Simulation summary

ordered Zr0.5Ti0.5Zn2 [F-43m] by r2SCAN => net magnetic moment 0.42 μB per atom
Cd2ScSbO6 [R3] by r2SCAN => electron density of states mass 0.31 m_e, effective density of conduction states at 300 K 4.4e+18 per cm³, distance to the next conduction band 2.53 eV, hole mass 2.6 m_e, hole density of states mass 4.1 m_e, effective density of valence states at 300 K 2.1e+20 per cm³
La8Zn2In [C2/m] by r2SCAN => reflectance (450 nm) 66 %, reflectance (550 nm) 67 %, reflectance (633 nm) 66 %, reflectance (650 nm) 66 %
YSc3Pt4 [P4/mmm] by r2SCAN => absorption of a small sphere in water (400 to 700 nm) 32 μm²/μm³, absorption of a small sphere in water (700 to 1350 nm) 6.1 μm²/μm³